Simulation summary

r2SCAN predicts that Eu4Hf13N21 in P3, no. 143 has an average volume per atom of 14.0 Å3/atom.